Calculated properties

With PBEsol, we obtain for Ti substituting for Sc in Sc2BiSe (R-3m) (1 in 14) a substitution energy of 1.3 eV.
Calculations on Ru substituting for Cr in TaCr2 (Fd-3m) (1 in 16) with PBEsol yield a substitution energy of 0.0 eV.
Calculations on a tungsten dopant on a vanadium site in VCo3 (No. 221) (1-in-8 replacement) with PET-MAD-S 1.6 (machine-learned potential) yield a substitution energy of 0.6 eV.
Calculations on a germanium dopant on an aluminum site in ZrNbAlC (No. 164) (1-in-8 replacement) with rev-vdW-DF2 (remark: doubtful: it includes the strain energy of another functional's geometry) yield a substitution energy of -0.4 eV.
With PBEsol, we obtain for an antimony dopant on an indium site in hexagonal Ni3In (1-in-6 replacement) a substitution energy of -0.6 eV.
With PET-OMAD-S (machine-learned potential), we obtain for B substituting for C in MgHf2C (R3m) (1 in 7) a substitution energy of 1.2 eV.
Calculations on an aluminum dopant on a platinum site in Hf4PtPd (No. 123) (1-in-4 replacement) with HSE06 (remark: doubtful: it includes the strain energy of another functional's geometry) yield a substitution energy of 1.8 eV.
With LDA, we obtain for Sb substituting for Pb in PbCd3SSe3 (Pmm2) (1 in 4) (remark: doubtful: it includes the strain energy of another functional's geometry) a substitution energy of 1.1 eV.